First-principles data

CrAsCl [P3m1, trigonal]
functional: DFT (LDA)
remark: not the ground state
atomic volume: 18.2 Å3/atom

iron nickel silicide (Fe₂NiSi) [F4̄3m, cubic]
functional: PET-OMat-S (machine-learned potential)
atomic volume: 11.2 Å3/atom